At the HSE06 hybrid DFT level, Zn6S3TeSe2 [C2] (remark: doubtful: it includes the strain energy of another functional's geometry) shows an energy of mixing ΔE$_{mix}$ (reference states: Zn$_{2}$STe and Zn$_{2}$SSe, both in space group P-4m2) of 3.857 meV atom⁻¹.